Computed values

The point defect Co_{Bi} in tetragonal zircon BiVO4 (space group I41/amd) (25% Co) was studied in GGA-PBEsol (remark: doubtful), where its theoretical width of the largest electronic gap close to EF equals 0.487 eV. The (10-10) surface of YAu2In (space group P63/mmc) (12.2 Å film) was studied in SOGGA (remark: doubtful: it includes the strain energy of another functional's geometry), where its surface energy γ equals 1.49 J m⁻². The (100) facet of YPdBC (space group P4/nmm) (11.1 Å film) was studied in r2SCAN meta-GGA, where its average nearest-neighbor distance equals 1.888 Å, its distance between the top and bottom atomic planes of the slab equals 9.546 Å and its shortest interatomic distance d_min equals 1.429 Å. Within r2SCAN meta-GGA, the (100) facet of CsSnSe3 (space group P-1) (5.9 Å film) is found to have a surface energy γ of 0.13 J m⁻². Ca3Mg2Ag (space group P4/mmm) was studied in PET-OMat-S (machine-learned potential) (remark: without LO-TO splitting), where its highest-frequency Γ mode without LO–TO splitting equals 196 cm⁻¹. Mg8S6TeSe (space group I-42m) was studied in GGA-PBEsol, where its formation enthalpy equals -1.29 eV per atom. Sb substituting for Ir in A15 V3Ir (space group Pm-3n) (1 in 8) was studied in PET-OMat-S (machine-learned potential), where its substitutional energy equals 1.58 eV. Within HSE06 hybrid DFT, the point defect Ag_{Mg} in Li2MgCdBi2 (space group P-4m2) (1 in 4) is found to have a theoretical E_gap (HOMO-LUMO) of 0.000 eV. Within HSE06 hybrid DFT, a neutral O interstitial in Zn6SSe5 (space group Pmm2) (24-atom cell, from the pure elements) is found to have an energy of formation of 0.19 eV. The point defect B_{i}[0] in AuAg4In7 (space group Amm2) (24-atom cell, from the pure elements) was studied in r2SCAN+SOC (remark: doubtful: it includes the strain energy of another functional's geometry), where its energy of formation equals 1.68 eV. ZrRu17 (space group C2/m) (close pair) was studied in GGA-PBEsol (remark: doubtful), where its E_int of the pair (< 0 for attraction) equals 0.195 eV. A (100) surface slab of BeCN2 (about 9 Å thick (on the ordered crystal's own axes)) was studied in sX-LDA, where its electron affinity equals 1.99 eV. The point defect Li_{Pd} (site 1 of 5) in Pd7Ag5 (space group Pmm2) (1 in 21) was studied in r2SCAN meta-GGA, where its substitutional energy equals -0.78 eV. Within r2SCAN meta-GGA, Sc3RuGa2Al3 (space group P-62m) is found to have a cell volume per atom of 17.6 Å3/atom. Within r2SCAN meta-GGA, BaPdP (space group P-6m2) is found to have a unit cell dimension a of 4.206 Å, a unit-cell parameter c of 4.782 Å, a theoretical density of 6.227 g/cm³, an average nearest-neighbor distance of 2.755 Å and a shortest interatomic distance d_min of 2.428 Å. Within HSE06 hybrid DFT, CaBi2F8 (space group I4/mmm) is found to have a formation enthalpy of -2.84 eV per atom. Within HSE06 hybrid DFT, Pb substituting for Ba in BaScCuTe3 (space group Cmcm) (1 in 6) (remark: doubtful: it includes the strain energy of another functional's geometry) is found to have a substitutional energy of 3.63 eV. The (110) facet of Sc2NiAg (space group P4/mmm) (9.0 Å film) was studied in BEEF-vdW (remark: doubtful: it includes the strain energy of another functional's geometry), where its surface energy γ equals 1.18 J m⁻². A neutral Mg interstitial in MgCd2Se3 (space group Cm) (24-atom cell, from the pure elements) was studied in PET-OMat-S (machine-learned potential), where its energy of formation equals 1.18 eV. The point defect As_{Ni} in CuAl2-type Ta2Ni (1 in 8) was studied in HSE06 hybrid DFT (remark: doubtful: it includes the strain energy of another functional's geometry), where its substitutional energy equals -1.56 eV. The point defect Cu_{Sn}[0] in a sheet of Cu2SnBr6 (36-atom cell, from the pure elements) was studied in r2SCAN+D3(BJ) (remark: doubtful: it includes the strain energy of another functional's geometry), where its energy of formation equals 2.57 eV. Within GGA-PBEsol, ZnWF6 (space group R-3) is found to have a N(E) within ~0.4 eV of EF of 1.011 states/eV per atom. Within HSE06 hybrid DFT, the point defect Hg_{Al} in Mg6ZnAl (space group P-6m2) (1 in 6) is found to have a N(E) within ~0.4 eV of EF of 0.307 states/eV per atom. Within BEEF-vdW, the (110) facet of Pd2In (space group C2/m) (11.1 Å film) is found to have a vacuum work function of 4.54 eV. Within PET-OMat-S+D3(BJ) (machine-learned potential), the (100) facet of Cs2MoOBr5 (space group I4mm) (11.2 Å film) is found to have a surface energy γ of 0.16 J m⁻². Within r2SCAN meta-GGA, Al substituting for Ni in AuNiBi (space group F-43m) (1 in 8) is found to have a unit cell dimension a of 6.234 Å, an average distance from the dopant site to its 8 nearest neighbors of 2.754 Å and a relative change in volume per atom of 1.940 %. The (010) facet of V2Rh3 (space group Immm) (5.4 Å film) was studied in MACE-MPA-0 (machine-learned potential) (remark: doubtful: the cell's symmetry or starting geometry may have kept it from a lower structure), where its surface energy γ equals 2.49 J m⁻². Al substituting for Sn in ZnSnGe2O7 (space group C2) (1 in 4) was studied in r2SCAN meta-GGA, where its unit cell dimension a equals 6.583 Å, its unit-cell edge length b equals 8.368 Å, its unit-cell parameter c equals 4.904 Å, its average distance from the dopant site to its 6 nearest neighbors equals 1.910 Å and its relative change in volume per atom equals -2.747 %. Within SevenNet-0 (machine-learned potential), the point defect V_{Mo}[0] (site 1 of 2) in W3Mo4 (space group I4/mmm) (35-atom cell, Mo-rich) is found to have an energy of formation of 2.38 eV. The point defect Ga_{Sn} in cubic BaSnO3 (space group Pm-3m) (1 in 8) was studied in r2SCAN meta-GGA, where its unit cell dimension a equals 4.119 Å, its average distance from the dopant site to its 6 nearest neighbors equals 2.038 Å and its relative change in volume per atom equals -0.878 %. Within r2SCAN meta-GGA, InAlSb2 (space group P-4m2) is found to have a theoretical width of the largest electronic gap close to EF of 0.932 eV and a theoretical E_gap (HOMO-LUMO) of 0.932 eV. The (100) surface of Ba6Mg2In (space group Fmmm) (9.1 Å film) was studied in BLYP, where its vacuum work function equals 0.92 eV.